Calculations on CSe2 [No. 64] with rVV10 yield a directionally averaged hole effective mass (harmonic mean) of 0.632 m_e. With r²SCAN+D3(BJ)-ATM, we obtain for RbF [No. 160] (remark: doubtful) a directionally averaged hole effective mass (harmonic mean) of 3.552 m_e.